| Crystal | System | Theory | Remark | Energy to press the molecule through the layer, relative to the gas [eV] |
|---|---|---|---|---|
| Ni(Me-amd)2 adsorbed on Al/Ni-terminated NiAl(110) precovered with 5.5 C2H5 per nm² | 1.64 nm² cell, Me-amd: N,N'-dimethylacetamidinate | optB88-vdW//rev-vdW-DF2 | a rough estimate, and no saddle | 0.85 |
| H<sub>2</sub> on TaSi<sub>2</sub>(10-12) with Si termination and an Cl precoverage of 5.2 per nm² | cell cross-section 1.53 nm^2 | rev-vdW-DF2 | a rough estimate, and no saddle | 0.16 |
| NbI<sub>5</sub> on NbSi<sub>2</sub>(10-12) with Si termination and an I precoverage of 5.2 per nm² | cell cross-section 1.53 nm^2 | r2SCAN+rVV10//rev-vdW-DF2 | a rough estimate, and no saddle; the path's top lies elsewhere | 1.38 |